crystal & space group & system & method & remark & result \\
\hline
LaCo2Ga5 & Immm, orthorhombic & - & DFT-PBEsol & - & density of states within about 0.2 eV of the Fermi energy 0.525 states/eV per atom; Voigt–Reuss–Hill shear modulus 48.40 GPa; E_VRH 125.1 GPa; Poisson's ratio (Hill) 0.293; longitudinal wave speed c_L in a polycrystal 4.647 km/s; speed of sound (shear waves, polycrystal) 2.516 km/s \\
Y3ScAg2 & P4/mmm & (110) surface, 5.0 Å film & DFT-HSE06 & - & density of states within about 0.2 eV of the Fermi energy 0.846 states/eV per atom \\
MnAuCuAl(110) surface & F-43m, cubic & 4.3 Å film & PBEsol+SOC & - & density of states within about 0.2 eV of the Fermi energy 0.515 states/eV per atom; largest single-site spin moment (m_max) 3.958 Bohr magnetons; highest atom-resolved orbital moment m_L in absolute value 0.023 Bohr magnetons \\
Hf2Se & P6_3/mmc, hexagonal & - & MGGAC & - & density of states within about 0.2 eV of the Fermi energy 0.339 states/eV per atom \\
Ru3RhPt2 & P3m1 & (11-20) surface, 6.8 Å film & r²SCAN+D3(BJ) & - & density of states within about 0.2 eV of the Fermi energy 1.338 states/eV per atom \\
La2Pt2Au(100) surface & P4/mbm, tetragonal & 11.5 Å film & DFT-PBEsol & doubtful & density of states within about 0.2 eV of the Fermi energy 0.650 states/eV per atom \\
RuWO5 & Pmma & (110) surface, 6.7 Å film & DFT (LDA) & - & density of states within about 0.2 eV of the Fermi energy 0.362 states/eV per atom \\
PtSn4-type IrSn4(010) surface & - & 5.7 Å film & DFT-HSE06 & doubtful & density of states within about 0.2 eV of the Fermi energy 0.523 states/eV per atom \\
MgY3Ir2RhZn2 & Amm2, orthorhombic & - & DFT-HSE06 & - & density of states within about 0.2 eV of the Fermi energy 0.429 states/eV per atom \\
Hf4NiAl & P4/mcc & (101) surface, 4.1 Å film & DFT-PBEsol & - & density of states within about 0.2 eV of the Fermi energy 1.081 states/eV per atom \\
ScHfRuCo & F-43m & - & optB86b-vdW & - & density of states within about 0.2 eV of the Fermi energy 0.436 states/eV per atom; mean Fermi velocity ⟨v_F⟩ 3.699 10⁵ m/s \\
Hf5N4(10-11) surface & R-3m, rhombohedral & 8.2 Å film & TM & doubtful: the cells may differ in a second way, such as a distortion that only some of them made, so their differences needn't come from the stated change & density of states within about 0.2 eV of the Fermi energy 0.431 states/eV per atom \\
CaBi & P4/mmm, tetragonal & - & BEEF-vdW & - & density of states within about 0.2 eV of the Fermi energy 0.410 states/eV per atom; mean Fermi velocity ⟨v_F⟩ 10.05 10⁵ m/s \\
Sr2Ca2Zn3(0001) surface & R-3m, rhombohedral & 8.8 Å film & DFT-r2SCAN & - & density of states within about 0.2 eV of the Fermi energy 0.738 states/eV per atom \\
ScMn4P2(100) surface & P4_2/mnm, tetragonal & 13.5 Å film & r²SCAN-L & doubtful & density of states within about 0.2 eV of the Fermi energy 0.834 states/eV per atom \\
Zr2WVC4 & - & film, in (11-20) orientation,, about 8 Å thick, with Ta for the outermost Zr & DFT-r2SCAN & doubtful: the cells may differ in a second way, such as a distortion that only some of them made, so their differences needn't come from the stated change & density of states within about 0.2 eV of the Fermi energy 0.330 states/eV per atom \\